Q: What does r2SCAN+rVV10 give for C5H6IN3O2 (P212121)?
A: The occupation n_2p per N atom is 3.0, the DOS-weighted average of E − E_VBM over occupied N 2p states is -7.03 eV, the occupation n_5p per I atom is 5.7 and the DOS-weighted average of E − E_VBM over occupied I 5p states is -0.27 eV.

Task: estimate the r2SCAN meta-GGA result for NiCeGe₂ (Cmcm, #63).
Answer: occupation n_4s per Ge atom 1.4, occupied Ge 4s band center relative to the Fermi level -8.94 eV, occupation n_4p per Ge atom 2.8 and occupied Ge 4p band center relative to the Fermi level -3.19 eV